Computed values

Calculations on a-In-Ga-Zn-O (In:Ga:Zn = 2:1:3) containing an O_i defect (at a site where it rests at charge 0 as a peroxide ion, with O bonded to Ga at 1.91 Å, In at 2.38 Å, and O bonded to Zn at 2.01 Å, Zn at 2.02 Å, Zn at 2.15 Å) with HSE06 (remark: a learned potential made the glass; not checked against measurements, and a related check on crystals missed; one site in one model; includes a lasting rearrangement of the glass) yield a (0/-2) defect level above the top of the valence band of 1.33 eV.
With r2SCAN on r2SCAN+rVV10 geometries, we obtain for a surface Co atom (bonded to 2 H and 9 Co; 0.1 Å above the adsorbate-free surface's top heavy atom; one of 2 alike) beside reacted H2 (split into 2 × H (on Co)) on pristine Co(0001) (coverage = 1.19/nm2) (remark: other products may be lower) a ground-state Bader charge of Co of 0.14 e, a Bader charge of Co with the core hole (hole charge included) of 0.01 e, a ground-state μ_spin(Co) of 1.76 μ_B and a local spin moment ms(Co) with the core hole present of 0.40 μ_B.
Calculations on the reaction Mo(CO)6 → Mo(CO)5* + CO at a full inhibitor layer of iodoethane (bound by EtI + H* → C2H5* + HI; 4.5 per nm²) on amorphous Al2O3 surface with an OH density of 7.2 nm⁻² (1.11 nm² supercell) with r2SCAN+rVV10 (remark: not checked against measurements; one patch of a glass that a learned potential made; the slab has a lower form) yield an energy of the adsorbed products relative to the separated reactants of 1.41 eV and an energy of the separated products relative to the separated reactants of 1.43 eV.
Calculations on a surface Ru atom (bonded to 9 Ru, and to C of the adsorbate; 0.1 Å above the adsorbate-free surface's top heavy atom; one of 3 alike) beside intact adsorbed CF on pristine Ru(0001) (coverage = 0.99/nm2) with PBEsol ΔSCF on r2SCAN+rVV10 geometries (remark: its lab check passed, but had no case like this) yield a Ru 3d5/2 BE (vs. EF, one-point calibration to experiment) of 279.73 eV and a Ru 3d5/2 binding energy shift relative to the substrate peak of -0.26 eV.
With HSE06+rVV10 on r2SCAN+rVV10 geometries, we obtain for one Ga atom on a free-standing 1H-MoSe2 monolayer with an Se tetravacancy, two adjacent sites vacant in both the top and bottom faces (remark: not checked against measurements; leaving the opening costs more) a ΔE‡ for passage through the sheet, relative to the landing site of 0.08 eV.
With r2SCAN+rVV10//rev-vdW-DF2, we obtain for the decomposition of surface-bound CCH2CH2C to surface-bound CCH2CHC and hydrogen adatom on Ir(111) (remark: the same calculation in rev-vdW-DF2 missed its lab check) an Ea from the adsorbed reactant of 0.93 eV.
With r2SCAN, we obtain for a Zn atom (bonded to 4 O; to 5 O without the defect; 2.46 Å from the defect) at an O vacancy holding two H (charge 0; as two H on metals; the missing O was bonded to 1 In, 1 Ga and 2 Zn; nearest metals Ga at 1.9 Å, Zn at 2.2 Å, In at 2.4 Å, Zn at 2.5 Å and Ga at 3.5 Å) in amorphous InGaZnO4 generated with a cooling rate of 3 K/ps (remark: such values missed their lab check; a learned potential made the glass) a ⁶⁷Zn C_Q of -36.0 MHz and a quadrupole asymmetry parameter η of 0.73.
Calculations on a 3-layer stack of BN in Ab Bc Ca stacking (sites lettered from the bottom, anions in capitals, doped by two symmetric gates, carriers at 300 K, atoms held fixed) with rev-vdW-DF2 with spin-orbit coupling (remark: not checked against measurements) yield a fraction of carriers in layer 1 from the bottom at a hole density of 0.3×10¹³ cm⁻² of 0.90, a fraction of carriers in layer 2 from the bottom at a hole density of 0.3×10¹³ cm⁻² of 0.09 and a fraction of carriers in layer 3 from the bottom at a hole density of 0.3×10¹³ cm⁻² of 0.01.
Calculations on gaseous Mo(EtCp)(CO)2(NO) (name: dicarbonyl(ethylcyclopentadienyl)(nitrosyl)molybdenum) with ωB97X-D3(BJ) yield a min. Mo-C distance (centre to ligand) of 1.989 Å, a longest centre–ligand distance r_max(Mo–C) of 2.360 Å, a Mo–N separation of 1.791 Å, a carbon–molybdenum–carbon angle of 89 °, a smallest C-Mo-EtCp angle of 120 degrees and a largest C-Mo-EtCp angle of 122 degrees.
Calculations on the dissociation step *Mo(PF2)(PF3)2 → *Mo(PF3)2 + *PF2 on the (110) facet of Mo with optB88-vdW//rev-vdW-DF2 (remark: this method puts whole depositions too far uphill) yield an energy change of the surface reaction, each species adsorbed on its own of -1.02 eV.
With rev-vdW-DF2, we obtain for the band of the N-H stretch of NH bonded to C and Hf (one mode per cell) at the reacting site after the step OH* + aniline → NHPh* + H2O on hydroxylated m-HfO2(-111) with 2.3 terminal and 2.3 bridging OH groups per nm² (cell area 1.3 nm²) (remark: such values missed their lab check in r2SCAN+rVV10; the product may have lower forms) a harmonic vibrational wavenumber ν̃ of 3394 cm-1.
Calculations on a shorted capacitor of polar (Pca21) HfO2 (001) between N-ended ZrN(111) electrodes (8 cation planes thick, rock-salt ZrN strained to fit the film, abrupt single-domain model, polarization counted from cubic fluorite) with LDA on r2SCAN+rVV10 geometries (remark: the same calculation in r2SCAN+rVV10 missed its lab check; the electrode is strained by up to 6.9%; an electrode reconstructed; includes any change in the interface's bonding) yield an n-type SBH difference between polarization states (away from minus toward the electrode) of -1.10 eV.
With HSE06 ΔSCF on r2SCAN+rVV10 geometries, we obtain for a B atom (bonded to 3 F, and to N of the surface) of intact adsorbed BF3 on AlN(0001), with NH2 on three in four of the top Al atoms and NH3 on the rest (coverage 1.00 per nm²) (remark: not checked against measurements; the slab has an unscreened polarization field) a XPS chemical shift of B 1s vs. B bonded to 3 F in BF3(g) of -5.37 eV.
With RPBE//rev-vdW-DF2, we obtain for surface decomposition of SiH2F2* to SiHF2* + H* on the Si termination of CoSi2(111) (remark: not checked against measurements) an energy change of the surface reaction, each species adsorbed on its own of -0.74 eV.
Calculations on loss of I⁻ from gaseous AlF2I⁻ to give AlF2 with ωB97M-V//ωB97X-D3(BJ) (remark: not checked against measurements) yield a 0 K dissociation energy of 1.72 eV.
Calculations on the gas-phase reaction AlHF2 → AlHF + F with a collision-limit estimate on PBE0-D3(BJ) (remark: not checked against measurements) yield an upper bound on log10(k∞/s⁻¹) at 200 °C of -52.3, an upper bound on log10(k∞/s⁻¹) at 300 °C of -40.2 and an upper bound on log10(k∞/s⁻¹) at 400 °C of -31.7.